Simulation summary

Within PET-MAD-S 1.6 (machine-learned potential), the (11-20) facet of magnesium zinc oxide MgZn3O4 [P3m1, no. 156] (thickness t = 6.5 Å) is found to have a surface energy of 1.25 J m-2. Within r2SCAN, the (11-20) facet of Pb2SSe [R-3m, no. 166] (thickness t = 8.6 Å) is found to have an E_vac − E_VBM of 4.87 eV. SnSi2GeO8 [C2, no. 5] was studied in PBE+D3, where its hole effective mass (harmonic mean over directions) equals 3.443 m₀. Within CHGNet 0.3.0 (machine-learned potential), the (100) facet of rutile MoO2 (thickness t = 6.9 Å) is found to have a surface energy of 0.87 J m-2. In experiments on undoped WO3 (phase not stated), the band gap is 2.7 eV (indirect, approximate). Within PBEsol, a neutral native oxygen interstitial in tungsten oxide WO3 [P4/mmm, no. 123] ((001)-oriented, in-plane biaxial strain of +2%, supercell size 32 atoms) (remark: doubtful: the moment doesn't fit the electron count, so bands are partly filled on this k-mesh) is found to have a calculated maximum gap around the Fermi energy of 0.449 eV and a calculated E_LUMO − E_HOMO of 0.000 eV. Within r2SCAN+rVV10, a 2D slab of Sb2SeTe2 [Cm, no. 8] (1-layer) (remark: doubtful: it includes the strain energy of another functional's geometry) is found to have an enthalpy of formation of -0.12 eV atom⁻¹. Within r2SCAN, Co substituting for Pt in L12 YPt3 [Pm-3m] (1 in 24) (remark: doubtful) is found to have an average DOS within approximately ±0.4 eV of the Fermi level of 0.651 states/eV per atom. Within LDA, a slab cut parallel to the (010) plane of intermetallic NbMn (t_film ≈ 11 Å, surface ∥ parent {110}_cubic) is found to have an average DOS within approximately ±0.2 eV of the Fermi level of 1.156 states/eV per atom, an electron spin polarization in an energy window around EF of 13.80 % and a maximum spin magnetic moment on a single atom of 1.679 μB. Within rSCAN, the (111) facet of lead fluoride PbF2 [Fm-3m, no. 225] (thickness t = 13.8 Å) is found to have an electron affinity (EA) of 2.34 eV. Within LDA, the indium aluminum gallium arsenide In3AlGa4As8 [Pm, no. 6] (remark: doubtful: the gap is so narrow that the bands may be inverted) is found to have a hole effective mass (harmonic mean over directions) of 0.043 m₀. Within HSE06@PBE, the (11-20) facet of LaLi3CSe [P3m1, no. 156] (thickness t = 8.1 Å) is found to have a calculated minimum direct energy gap of 1.806 eV. Ge4SiC [P3m1, no. 156] was studied in PBE, where its a-axis length equals 3.791 Å and its unit-cell parameter c equals 9.326 Å. The (001) facet of tetragonal CsO2 (thickness t = 17.9 Å) was studied in r2SCAN, where its average DOS within approximately ±0.2 eV of the Fermi level equals 2.203 states/eV per atom. A (0001) film of La (about 9 Å thick) was studied in LDA, where its average DOS within approximately ±0.2 eV of the Fermi level equals 1.953 states/eV per atom. Within HSE06, Si5GeN8 [Pm, no. 6] is found to have a calculated energy band gap of 5.47 eV. A neutral vacancy on the oxygen sublattice in anatase TiO2 [I41/amd, no. 141] (oxygen-rich, 30 atoms/cell) was studied in vdW-DF (remark: doubtful: it includes the strain energy of another functional's geometry), where its formation enthalpy equals 5.27 eV. Within AM05, intermetallic AuCuSn2 [P3m1, no. 156] (remark: doubtful) is found to have an average DOS within approximately ±0.4 eV of the Fermi level of 0.323 states/eV per atom. Cl substituting for Se in MnSe [R-3m] (1 in 14) was studied in rSCAN (remark: doubtful: it includes the strain energy of another functional's geometry), where its substitutional energy equals 0.71 eV. Within PBE+D3(BJ), TiSnS4 [C2/m] is found to have an average DOS within approximately ±0.2 eV of the Fermi level of 0.169 states/eV per atom. Within PBE, the neutral hydrogen interstitial in lanthanum gallium scandium oxide LaGaSc2O6 [R3, no. 146] (calculated in a cell of 40 atoms) is found to have a displacement d_max of the most displaced host atom of 0.253 Å. the magnesium cadmium zinc oxide MgCd4ZnO6 [Cm, no. 8] was studied in r2SCAN+D3(BJ) (remark: doubtful: it includes the strain energy of another functional's geometry), where its enthalpy of formation equals -1.58 eV atom⁻¹. A slab cut parallel to the (110) plane of intermetallic MgSc2Al (around 7 angstroms thick, outermost magnesium swapped out for zinc) was studied in PBEsol, where its average DOS within approximately ±0.2 eV of the Fermi level equals 0.950 states/eV per atom. Mn substituting for Al (site 2 of 2) in GaAlN2 [P3m1] (under +2% of biaxial strain in the (0001) plane, 25% Mn) was studied in PBE, where its a-axis length equals 3.237 Å, its unit-cell parameter c equals 10.26 Å, its avg. dopant–NN distance (4 neighbors) equals 1.982 Å and its relative variation of the volume per atom equals 0.865 %. The (001) facet of monoclinic Ga2O3 (thickness t = 11.4 Å) was studied in MACE-MPA-0+D3(BJ) (machine-learned potential), where its surface energy equals 1.23 J m-2.